DFT (r2SCAN) predicts that an O atom (bonded to 2 In and 1 Ga; 2.69 Å from the defect) at interstitial H (charge -1; as H on metal; nearest metals Ga at 1.6 Å, In at 2.1 Å, Ga at 3.0 Å, Ga at 3.1 Å and Ga at 3.4 Å) in amorphous In-Ga-O with In:Ga = 2:1 (remark: not checked against measurements; a learned potential made the glass; usually not the lowest form at this charge; without the cell's charged background, about 0.2 eV higher per unit of positive charge; with the core hole its sign may differ) has an initial-state oxygen 1s core-electron binding energy minus its mean value in the film without defects of -0.69 eV and an initial-state oxygen 1s core-electron binding energy minus that of the same atom without the defect of -0.12 eV.
TASK on r2SCAN+rVV10 geometries predicts that a short-circuited TiN(111)/ZrO₂(001)/TiN(111) capacitor with a polar Pca2_1 film and Ti-terminated electrodes (8 cation planes thick, rock-salt TiN strained to fit the film, abrupt single-domain model, polarization counted from cubic fluorite, with 1 O removed for each outermost cation at its top interface, at the top electrode) (remark: the same calculation in r2SCAN+rVV10 missed its lab check; a band edge is near the Fermi level in r2SCAN+rVV10, so carriers may spill into the film; electrons in the film probably pin an interface's barrier; includes any change in the interface's bonding) has a ferroelectric modulation of the electron barrier height (polarisation away from minus towards the electrode) of 1.38 eV.
transition-state theory on RPBE with r2SCAN+rVV10's prefactor gives a V adatom on Au(111) (remark: the same calculation in r2SCAN+rVV10 missed its lab check on barriers; only a scale, as the barrier is under 3 kT) a per-path rate constant for hopping in the lowest-barrier direction at 25 °C of 1.1e+12 s⁻¹, a per-path rate constant for hopping in the lowest-barrier direction at 100 °C of 1.3e+12 s⁻¹, a per-path rate constant for hopping in the lowest-barrier direction at 250 °C of 1.6e+12 s⁻¹ and a per-path rate constant for hopping in the lowest-barrier direction at 400 °C of 1.7e+12 s⁻¹.
optB86b-vdW gives a bilayer of GaSe-type GaInSe2 (Se-In-Ga-Se from the bottom) on GaSe-type GaInSe2 (Se-Ga-In-Se from the bottom) in AbbA BccB stacking (sites lettered from the bottom, anions in capitals) (remark: not checked against measurements; sensitive to the choice of valence shells) a distance from the top atomic plane of the lower layer to the bottom atomic plane of the upper layer of 3.089 Å.
binary-encounter-Bethe (BEB) theory on G0W0 levels//ωB97X-D3(BJ) gives gaseous Ru(PhEt)(C4H6) (name: (butadiene)(ethylbenzene)ruthenium) (remark: not checked against measurements) a 50 eV total electron ionisation (EI) cross-section of 38.1 Å², a 70 eV total electron ionisation (EI) cross-section of 39.7 Å², a 100 eV total electron ionisation (EI) cross-section of 38.2 Å², a 200 eV total electron ionisation (EI) cross-section of 29.9 Å², a 500 eV total electron ionisation (EI) cross-section of 17.4 Å² and a 1000 eV total electron ionisation (EI) cross-section of 10.5 Å².
HSE06 on r2SCAN geometries predicts that Mn_Al at the Al core of the 30° Shockley partial dislocation in AlAs (space group F4̄3m) (Burgers vector 1/6⟨112⟩, line along ⟨110⟩, glide plane (111), core structure: glide set, with its core atoms paired along the line, one defect per 16.1 Å of line) (remark: the same calculation in r2SCAN missed its lab check in Si; includes the potential of a charged line, which depends on the cell) has an E_b to the dislocation (E_b > 0 attractive), E_F − E_VBM = 0.86 eV of 0.99 eV and an E_b to the dislocation (E_b > 0 attractive), E_F − E_VBM = 1.83 eV of 0.07 eV.
RPBE//r2SCAN+rVV10 predicts that the etch step F(g) → F (on the site's own Ge), with the surface's Ge-Si and Ge-F parted, and Si-F formed (the first reaction of F• near the Ge-Si back bond of (*Si)GeF3; once the site has reacted with 2 F2) on Si₀.₅Ge₀.₅(100)-2×1 capped with one F per dimer atom (at a site where one Ge atom starts bonded to F at 1.70, F at 1.75, F at 1.75, F at 2.28, Si at 2.37 Å, 1.22 nm² cell) (remark: not checked against measurements; one random arrangement of the alloy) has a reaction energy relative to the separated reactants of -3.39 eV.
binary-encounter-Bethe (BEB) theory on Hartree-Fock orbitals with an ωB97M-V threshold gives gaseous WClBr4 (name: tetrabromochlorotungsten) (remark: not checked against measurements; its ionization threshold is unsure) an electron-impact ionization rate constant (Maxwellian EEDF, T_e = 2 eV) of 5.6e-16 m³/s and an electron-impact ionization rate constant (Maxwellian EEDF, T_e = 3 eV) of 4.8e-15 m³/s.
DFT (r2SCAN) predicts that the fcc Cu Σ17(410)[001] STGB with a solute Au atom (most stable site, one solute atom per 0.79 nm²) has a r_min(Au–Cu) measured from the solute of 2.64 Å, a Bader partial charge of the Au impurity atom of -0.44 e and a Voronoi polyhedral volume of the Au solute atom of 15.1 Å3.
PBE0-D3(BJ)/SMD//B3LYP-D4 with 12 explicit outer waters gives the formation of [VO(H₃SiO₄)(H₂O)₄]⁺ from [VO(H₂O)₅]²⁺ and H₃SiO₄⁻ with release of H₂O in aqueous solution (ligand, in any protonation state: silicate) (remark: the same calculation in ωB97M-V/SMD missed its lab check; the method's mean absolute error on like measurements is 3.3 log units; a structure keeps a stray imaginary mode) a binding constant expressed as log10 K at 25 °C of 8.3.
transition-state theory on ωB97M-V//r2SCAN+rVV10 predicts that the reaction SiH2(g) + CH3* → CH2(SiH3)* (insertion in a surface bond) at a surface Si atom on otherwise H-terminated 3C-SiC(001)-(2×1) surface (a neighbouring Si bears H, 1.52 nm² cell) (remark: not checked against measurements; a structure isn't fully relaxed) has a log10 of the rate in s⁻¹ per unoccupied site for gas-phase reactant at 1 Torr crossing the barrier at 1100 °C of 0.3, a log10 of the rate in s⁻¹ per unoccupied site for gas-phase reactant at 1 Torr crossing the barrier at 1350 °C of 0.7 and a log10 of the rate in s⁻¹ per unoccupied site for gas-phase reactant at 1 Torr crossing the barrier at 1600 °C of 1.1.
DFT-LDA gives polar orthorhombic (Pca21) Hf0.5Zr0.5O2 with Al on 3.12% of the cation sites and P on 3.12% of the cation sites (stress-free, one quasi-random Hf15Zr15AlPO64 cell, uniform polarization reversal with oxygen crossing the cation planes, through Pbcm) (remark: the same calculation in r2SCAN+rVV10 missed its lab check; real films switch at far lower fields) a theoretical intrinsic coercivity from the steepest slope of the polarization-reversal path, forward of 22.5 MV/cm and an E_c (intrinsic, max. path slope, backward) of 25.5 MV/cm.
HSE06 on r2SCAN geometries predicts that an H on metal at an O vacancy holding one H (charge -1; with two electrons trapped on metals) in amorphous oxide with a metal composition of In:Ga:Zn = 2:1:3 (remark: such values missed their lab check, which had only other elements; a learned potential made the glass; most sites may ionize in a larger cell; some sites aren't minima in HSE06; some sites include a lasting rearrangement of the glass; most sites are probably less stable than at charge +1) has a site-averaged ²H quadrupolar coupling magnitude abs(C_Q) over 5 sites bonded to 2 Zn of 0.052 MHz.
hybrid DFT (HSE06) gives Zn on Ge's site in rutile GeO2 (space group P42/mnm) (net spin 3 μB at charge +1 and 2 μB at charge 0) (remark: from an extrapolated curve; such barriers missed their lab check, and real ones can be far lower) a hole capture barrier from Marcus theory (initial charge state 0) of 0.13 eV.
HISS gives the vacancy–H complex (V_As–Hᵢ) in GaAs (net spin 1 μB at charge +1 and 0 μB at charge 0) (remark: one charge is never the lowest (negative U); from an extrapolated curve; such values missed their lab check) a reorganisation energy λ for q = +1, starting at the q = 0 equilibrium geometry of 0.87 eV.
HSE06 ΔSCF on r2SCAN geometries gives the P–P complex (P_Si–P_Si) in zircon (ZrSiO₄) (charge 0, atom: P with 3 O at 1.56 to 1.59 Å and 1 Si at 2.33 Å, part of the defect) (remark: such values missed their lab check, which had only other elements) a ΔE_B(P 2p) relative to P_Si (q = +1) of -2.43 eV.
hybrid DFT (HSE06) gives O interstitial in amorphous In-Ga-Zn-O (In:Ga:Zn = 4:2:3) (at a site where it rests at charge 0 as a peroxide ion, with O bonded to In at 2.14 Å, In at 2.25 Å, In at 2.34 Å, and O bonded to In at 2.15 Å, Fermi level at the conduction band minimum, against ½O2) (remark: a learned potential made the glass; not checked against measurements, and a related check on crystals missed; a single hole may be bound too weakly; one site in one model) a defect formation energy E^f[X^q] for q = -1 of 0.72 eV.
DFT-LDA predicts that 2L GaSe (parallel, AbbA BccB → AbbA CaaC midpoint) (at +2% biaxial strain, sites lettered from the bottom, anions in capitals) (remark: not checked against measurements) has a relative stacking energy (AbbA BccB set to zero) of 17.16 meV per unit cell and a distance from the top atomic plane of the lower layer to the bottom atomic plane of the upper layer of 3.196 Å.
ωB97X-D3(BJ) predicts that the gas-phase protolysis MoCl4 + HBr → MoBrCl3 + HCl has a new Mo–Br bond length in the first product of 2.36 Å, a MBO of the newly formed Mo–Br bond in product 1 of 1.15, a Hirshfeld charge q(Mo) in the first product of 0.58 e, a r(H–Cl) for the bond formed in the second product of 1.28 Å and a Mayer bond order (MBO) of the newly formed H–Cl bond in the second product of 0.99.
LAK on r2SCAN geometries gives an O atom (bonded to 3 Ga; 2.84 Å from the defect) at an O vacancy holding one H (charge -1; as H on metal; the missing O was bonded to 1 Ga and 3 Zn; nearest metals Ga at 1.8 Å, Zn at 2.6 Å, Zn at 2.6 Å, Zn at 2.7 Å and Ga at 2.8 Å) in amorphous Ga-Zn-O with Ga:Zn = 1:1 (remark: such values missed their lab check; a learned potential made the glass; metals trap two of the electrons; includes a lasting rearrangement of the glass) a C_Q(¹⁷O) of 5.68 MHz.
DFT (r2SCAN) predicts that in-plane diffusion of the N interstitial within the (111) twin boundary in MnP-type NiSi (remark: not checked against measurements) has a defect segregation energy with respect to bulk NiSi (negative = bound) of -1.10 eV.
DFT (r2SCAN) gives Cl-doped ZnTe (F-43m, 6.25% of Te sites substituted, 1.1×10²¹ cm⁻³) (periodic array of neutral dopants, at the undoped r2SCAN+rVV10 lattice, no spin-orbit coupling) (remark: not checked against measurements) a valence-band shift ΔE_v relative to the undoped crystal, aligned at the host cores of -0.143 eV, a spectral weight retained by the valence band edge of 91 %, a Cl character of the VBM of 0.9 %, a doping-induced conduction band edge shift (aligned at the host cores) of -0.398 eV, a retained spectral weight at the conduction band minimum (CBM) of 83 % and a Cl-projected weight of the conduction-band edge of 3.9 %.
r2SCAN-D4/SMD//B3LYP-D4 predicts that the wet-chemical oxidation of the silicon–germanium bond in Si(OH)₃–Ge(SiH₃)₃ (SiGe cluster model) by aqueous peracetic acid (3 further explicit waters, etchant at 1 mol/L, multistep oxidation) (remark: this method missed its lab check; ωB97M-V's barriers for Ge and SiGe are far above those from measured etch rates) has a largest free energy barrier at 25 °C measured from the reactants or any preceding minimum of 59.2 kJ mol⁻¹ and a log10 k (Eyring, per bond, k in s⁻¹, 25 °C, 1 M etchant) of 2.4.
r2SCAN+rVV10 with HSE06 band edges gives a N substitutional on Se (N_Se) in Ge₄Se₃S (space group P1̄) (an ordered alloy, on the 2i site with 3 Ge neighbours at a mean 2.56 Å, in the growth that favours it most, with chemical potentials relative to the elements of -1.03 eV for N and -0.48 eV for Se) (remark: not checked against measurements) a formation energy in the 0 charge state with the Fermi level at the valence band maximum of 2.44 eV, a formation energy in the -1 charge state with the Fermi level at the valence band maximum of 2.60 eV and a formation energy (E_F = E_g/2) of 1.87 eV.